DFT results

We ran HSE06+D3 on a freestanding sheet of Sc2CF2 (R-3m) (1 layer) and found that its electron affinity is 3.5 eV.
We ran rVV10 on a freestanding sheet of CuAsSe2 (Pnma) (1 layer) and found that its electron affinity is 4.5 eV.
We ran r²SCAN+D4 on orthorhombic BaCu2S2(0 0 1) surface (20.4 Å film) and found that its electron affinity is 1.7 eV.
When Co2Ge3O8(1 1 0) surface (C2/m) (14.7 Å film) is calculated with r2SCAN, the electron affinity is 4.7 eV.
We ran HSE06 on the (001) surface of scheelite-type CsTcO4 (I41/a) (7.0 Å film) and found that its electron affinity is 3.0 eV.
We ran HSE06 on the (100) surface of LiGdO2 (Pnma) (11.3 Å film) and found that its electron affinity is 2.0 eV.
We ran HISS on KZnP(11-20) surface (P63/mmc) (6.1 Å film) and found that its electron affinity is 2.5 eV.
We ran BEEF-vdW on a freestanding sheet of WMo4S10 (Cm) (2 layers) (remark: doubtful) and found that its electron affinity is 4.6 eV.
When a (001) slab of CdHfF6 (about 8 Å thick) is calculated with r2SCAN, the electron affinity is 4.2 eV.
We ran HSE06 on SrTiN2(1 0 0) surface (P4/nmm) (13.5 Å film) and found that its electron affinity is 1.6 eV.
When a freestanding sheet of 16H polytype of cadmium diiodide (P63mc) (3 layers) is calculated with rev-vdW-DF2, the electron affinity is 4.2 eV.
When a freestanding sheet of TiSn4S5Se5 (Cm) (1 layer) is calculated with LDA (remark: doubtful), the electron affinity is 5.9 eV.